{"formula": "TiRu4Al3", "sg": "Cmcm", "xc": "MACE-MPA-0 (machine-learned potential)", "E_form [eV/atom]": -0.7}
{"formula": "MgPo", "sg": "F-43m", "xc": "r²SCAN+SOC", "harmonic average of the effective mass of holes over crystal directions [m_e]": 0.176}
{"formula": "C1b NiMnSb", "case": "(001) biaxial strain, ε = +1.5%", "xc": "WC", "net spin moment [Bohr magnetons per atom]": 1.3, "experiment": "unstrained NiMnSb (half-Heusler, F-43m): saturation moment per atom = 1.3 μB (approximate value)"}
{"formula": "Na2SiMoN4", "sg": "I-4", "case": "(001) biaxial strain, ε = +1.5%", "xc": "vdW-DF-C09", "electron effective mass [m_e]": 1.78}